First-principles data

According to GGA-PBE, Ba₂TiSnO₆ (#123) (at 3 GPa) has a theoretical bandgap energy of 1.89 eV.

At the r2SCAN+D3(BJ) level, AlB3N4 (Imm2) (at 4.5 GPa) shows an electron effective mass of 0.52 m_e.

According to GGA-PBEsol, MgGa2GeN4 (Pmm2) (-2% biaxial strain in the (001) plane) has a mean atomic volume of 11.4 A^3/atom.

At the GGA-PBE level, SmYFe₈B₂ (#191) shows a formation energy per atom of -0.21 eV per atom.